First-principles data

* Cd2MgS2Te in P3m1, no. 156, neutral interstitial O, 24-atom cell, chemical potentials of the pure elements: HSE06 (remark: doubtful: it includes the strain energy of another functional's geometry) defect formation energy -0.53 eV
* VNbC in P3m1, no. 156, Ge replacing C (next to 6 V), substituted fraction x = 1/12: SOGGA11 (remark: doubtful: it includes the strain energy of another functional's geometry) substitutional energy 3.78 eV
* La4Ge3 in I-43d, neutral H interstitial, 28-atom cell: r2SCAN (remark: doubtful) DOS near EF (about ±0.4 eV) 0.503 states/eV per atom
* MnHf2Ba3O9 in P-3m1, no. 164: PBEsol unit-cell edge length a 5.727 Å, unit-cell edge length c 7.022 Å
* CoMg7Ge6O21 in P-1, no. 2, near pair: r2SCAN+rVV10 (remark: doubtful: the run may have ended in a false, metastable or unconverged electronic or spin state) calculated largest Eg near the Fermi energy 2.063 eV, calculated occupied-unoccupied gap 0.234 eV
* SnZn4Au3Ba2 in P-4m2, no. 115, neutral interstitial C, 30-atom cell, chemical potentials of the pure elements: HSE06 (remark: doubtful: it includes the strain energy of another functional's geometry) defect formation energy 2.85 eV
* InAg4 in I4/m, no. 87: r2SCAN unit-cell edge length a 6.593 Å, unit-cell edge length c 4.179 Å, ρ_calc 9.989 g/cm³, average distance from each atom to its closest neighbor 2.922 Å, average nearest-neighbor distance around In (CN = 12) 2.955 Å
* Tb2O2Te (terbium oxide telluride) in I4/mmm, no. 139: PBEsol+SOC calculated electronic band gap 0.00 eV
* ZrTi2Te6 in P-31m: r2SCAN+rVV10 unit-cell edge length a 6.702 Å, unit-cell edge length c 6.630 Å, ρ_calc 6.134 g/cm³, average distance from each atom to its closest neighbor 2.798 Å, average interlayer spacing 6.630 Å
* SnPd2Ca, (100) slab, with a thickness of about 8 Å, orientation given in the ordered crystal's own axes: r2SCAN DOS near EF (about ±0.2 eV) 0.529 states/eV per atom
* MgZrO3 in R-3, (11-20) surface, 8.0 Å film: HSE06 calculated electronic band gap 5.00 eV
* In6N2P3As in Cm, no. 8, neutral In vacancy (site 2 of 4), calculated in a cell of 36 atoms: HSE06 (remark: doubtful) total spin moment ms of the cell 0.500 Bohr magnetons, maximum local spin moment 0.043 Bohr magnetons
* PdCo3V12 in Fm-3, no. 202: PBEsol DOS near EF (about ±0.4 eV) 1.111 states/eV per atom, mixing enthalpy with respect to Pm-3n V3Co and Pm-3n V3Pd 1.133 meV/atom
* PdNiMg2O6 in R3, no. 146: r2SCAN Debye temperature (elastic) 644.1 K
* Zn2MoZr3 in Cmmm, no. 65: N12 atomic volume 18.3 Å^3/atom
* 8H-carborundum, Ir replacing Si (site 3 of 4), doped with 12.5% iridium: HSE06 (remark: doubtful: the moment doesn't fit the electron count, so bands are partly filled on this k-mesh) calculated occupied-unoccupied gap 0.000 eV, total spin moment ms of the cell 0.625 Bohr magnetons, maximum local spin moment 0.347 Bohr magnetons